DFT results

* Ba₂Y₂Sc₆In₄O₃ [I4/mmm, No. 139]: r²SCAN calculated band gap 0.0 eV
* Nb₃CuC₂S₂(101̄4) [P3m1, No. 156]: r²SCAN surface energy 1.3 J/m2
* AgZn2AlS4 [I-42m], (102) surface: r²SCAN surface energy 0.6 J/m2
* CdSnO₂(OH)₂ [Cm, No. 8]: r²SCAN density 5.53 g/cm³, energy above competing phases 51 meV/atom, cohesive energy 3.92 eV/atom
* Ti₂CBi [C2/m, No. 12]: r2SCAN+rVV10 (remark: the magnetic order is undecided) net magnetic moment 0.0 μB/atom
* Ca₂Fe₁₀O₁₇(112̄0) [P321, No. 150]: r2SCAN+U surface energy 1.2 J/m2
* RbScTe₂ [I4/mcm, No. 140]: r2SCAN+rVV10 bulk modulus 20 GPa
* Ba₃Cu₂ScInO₅Te₂(010) [Cmce, No. 64]: r²SCAN surface energy 0.7 J/m2